At the r2SCAN meta-GGA level, Ca₄MgAg₃ (P4/mmm) shows a cell parameter a of 5.259 Å and a unit-cell parameter c of 7.627 Å.
According to r2SCAN meta-GGA, Li incorporated on the Ti sublattice in C15 TiCr₂ (site fraction 1/8) has a cell parameter a of 6.813 Å, an average bond length at the dopant site (16 nearest neighbors) of 2.858 Å and a ΔV/V (per-atom volumes) of -0.462 %.
At the r2SCAN meta-GGA level, Se incorporated on the C sublattice (5-fold site) in rhombohedral Al₄C₃ (site fraction 1/27) shows a cell parameter a of 3.369 Å, a unit-cell parameter c of 25.11 Å, an average bond length at the dopant site (5 nearest neighbors) of 2.397 Å and a ΔV/V (per-atom volumes) of 2.532 %.
According to r2SCAN meta-GGA, Si incorporated on the As sublattice in Al₂PAs (Pca2₁) (site fraction 1/8) has a cell parameter a of 6.838 Å, a b-axis length of 6.857 Å, a unit-cell parameter c of 6.806 Å, an average bond length at the dopant site (4 nearest neighbors) of 2.462 Å and a ΔV/V (per-atom volumes) of -0.349 %.
At the r2SCAN meta-GGA level, Pt incorporated on the Ir sublattice (site 1 of 2) in Hf₂Ir₂CoNiAl₂ (P4̄m2) (site fraction 1/8) (remark: doubtful) shows a cell parameter a of 4.377 Å, a unit-cell parameter c of 6.230 Å, an average bond length at the dopant site (8 nearest neighbors) of 2.704 Å and a ΔV/V (per-atom volumes) of 0.459 %.
According to r2SCAN meta-GGA, Sb incorporated on the Te sublattice in Be₂CuGaTe₄ (I4̄2m) (site fraction 1/16) has a cell parameter a of 5.818 Å, a unit-cell parameter c of 11.78 Å, an average bond length at the dopant site (4 nearest neighbors) of 2.504 Å and a ΔV/V (per-atom volumes) of -0.182 %.
According to r2SCAN+rVV10, Bi incorporated on the W sublattice in W₂MoReS₈ (Imm2) (site fraction 1/4) has a cell parameter a of 3.316 Å, a b-axis length of 24.21 Å, a unit-cell parameter c of 5.664 Å, an average bond length at the dopant site (6 nearest neighbors) of 2.619 Å and a ΔV/V (per-atom volumes) of 5.019 %.
According to r2SCAN meta-GGA, Ti₃WFe₂ (P4/mmm) has a cell parameter a of 2.987 Å, a unit-cell parameter c of 9.317 Å, a density ρ of 8.774 g/cm³, an average distance from each atom to its closest neighbor of 2.595 Å and an average distance from W to its 14 nearest neighbors of 2.872 Å.